DFT results

1. cubic perovskite RbGeI3(110) on cubic Si(100), coincidence cell 2: r²SCAN+rVV10 smallest cross-interface atomic separation 2.49 Å, interface dipole barrier 0.610 eV
2. cubic MgAu(100) on monoclinic MgMoO4(110): r²SCAN+rVV10 smallest cross-interface atomic separation 1.98 Å, interface dipole barrier 0.103 eV